Computed values

PBE+D3(BJ) predicts that orthorhombic ordered RuCl₂.₅Br₀.₅ in Amm2, No. 38 (-3% biaxial strain in the (001) plane) has a near-Fermi-level density of states (DOS, window half-width ≈ 0.2 eV) of 0.645 states/eV per atom and a mean in-plane stress (negative in compression) of -2.599 GPa. DFT (r2SCAN) gives monoclinic ordered Hf₀.₅Zr₀.₅GeO₄ in Cm, No. 8 (on the lattice of HfZrTi2O8) a calculated Eg of 3.1 eV. DFT (r2SCAN) gives cristobalite-type BPO₄ in I4̄, No. 82 (+1% uniaxial strain along [100], other dimensions held) an electron effective mass m* of 0.56 m₀. rSCAN gives tetragonal ordered Si₂.₅Ge₀.₅C₂ in I4̄, No. 82 a hole conductivity effective mass (directional harmonic mean) of 0.609 m₀. When Fe3O4 (Fd-3m) is measured, the ordered moment is 3.82 μB (for Fe, A site, polarized neutron diffraction). DFT (PBEsol) gives inverse spinel Fe₃O₄ a DOS spin polarization near EF of -75.21 % and a maximum spin magnetic moment on a single atom of 3.356 μ_B. DFT (PBE) predicts that ZrCS in C2/m (+2% biaxial strain in the (001) plane, other dimensions held) has a near-Fermi-level density of states (DOS, window half-width ≈ 0.2 eV) of 0.222 states/eV per atom, an E(ε) − E(0) of 8.097 meV/atom and a mean in-plane stress (negative in compression) of 4.649 GPa. HSE06@PBE predicts that Sn2SSe3 in C2 has a calculated Eg of 2.0 eV. PET-MAD-S 1.6 (machine-learned potential) gives tetragonal yttrium scandium indium nitride (YSc₂InN₄) in P4mm, No. 99 (-0.75% biaxial strain in the (001) plane) a lowest zone-center optical phonon frequency (negative if imaginary) of 114.7 cm-1.